- amorphous InGaZnO4 with 6.9 OH groups/nm², surface Ga atom (bonded to 4 O; 1.7 Å below the adsorbate-free surface's top heavy atom; one of 2 alike) beside the adsorbed product of the step O-H* + O-Mg(C5H5)* → (O)2Mg* + CpH (earlier: MgCp2 binds at O-H and loses Cp as CpH), adsorbed at an areal density of 0.86/nm²: PBEsol ΔSCF on r2SCAN+rVV10 geometries (remark: its lab check passed, but had no case like this; one small patch, and a learned potential made the glass; the surface is metastable, as it has a lower form; the product may have lower forms) core-level Ga 2p3/2 binding-energy shift (relative to the substrate's own line) -0.05 eV
- clean GaN(10-10), surface Ga atom (bonded to 3 N, and to O of the adsorbate; level with the adsorbate-free surface's top heavy atom; Ga-N 1.85 to 1.96 Å, Ga-adsorbate O 1.90 Å) beside reacted acetylacetone (enol) (split into C5H7O2 (on Ga) and H (on N)), adsorbed at an areal density of 1.01/nm²: PBEsol ΔSCF on r2SCAN+rVV10 geometries (remark: its lab check passed, but had no case like this; other products may be lower) core-level Ga 2p3/2 binding-energy shift (relative to the substrate's own line) 0.14 eV
- clean GaAs(110), surface Ga atom (bonded to 3 As, and to Cl and Hf of the adsorbate; 0.6 Å below the adsorbate-free surface's top heavy atom) beside intact adsorbed HfCl4, adsorbed at an areal density of 0.74/nm²: PBEsol ΔSCF on r2SCAN+rVV10 geometries (remark: its lab check passed, but had no case like this) core-level Ga 2p3/2 binding-energy shift (relative to the substrate's own line) 0.24 eV
- bare (010) face of beta-Ga2O3, surface Ga atom (bonded to 3 O, and to O of the adsorbate; 0.2 Å below the adsorbate-free surface's top heavy atom) beside reacted acetylacetone (enol) (split into C5H7O2 (on Ga) and H (on O)), adsorbed at an areal density of 0.73/nm²: HSE06 ΔSCF on r2SCAN+rVV10 geometries (remark: its lab check passed, but had no case like this; the surface is metastable, as it has a lower form; other products may be lower) core-level Ga 2p3/2 binding-energy shift (relative to the substrate's own line) -0.15 eV